V$_{2}$Si$_{2}$O$_{7}$ (space group P-1) by r²SCAN with the gap of HSE06, with independent particles => optical constant k of the film at 193 nm 0.22, film n at 193 nm 2.02
Hf$_{3}$YN$_{4}$ (space group C2/m) by r²SCAN => ΔE$_{f}$ -1.92 eV per atom
Bi$_{2}$SeS$_{2}$ (space group R-3m) by derived from AMSET without the carriers' screening of phonons (r²SCAN's bands fitted to HSE06's, with spin-orbit coupling), and from the phonons' Boltzmann equation (r²SCAN+D4) => peak p-type ZT at 600 K with the lattice thermal conductivity scaled from 300 K 0.604
SnZnMgO$_{4}$ (space group Imma) by r²SCANh => static ε$_{r}$ 9.1